Task: estimate the SCAN+rVV10 result for the (100) surface of ZrIrSi (space group Pnma) (6.5 Å film).
Answer: work function φ 4.77 eV

Q: What does r²SCAN give for the Mo3Cr4(110) surface (space group I4/mmm) (d_slab = 8.4 Å)?
A: The work function φ is 4.70 eV.